r2SCAN meta-GGA run on tetragonal Pd12Pt3Au [P4/mmm] finished: Pd–Pd nearest-neighbor distance = 2.76 Å, minimum Pd–Pt interatomic distance = 2.76 Å, minimum Pd–Au interatomic distance = 2.78 Å